Simulation summary

Q: What does DD-r²SCANH+SOC give for HfSnS4 (C2/m)?
A: The computed largest eigenvalue gap in the neighborhood of the Fermi level is 1.234 eV and the computed energy of the lowest unoccupied state relative to the highest occupied state is 1.234 eV.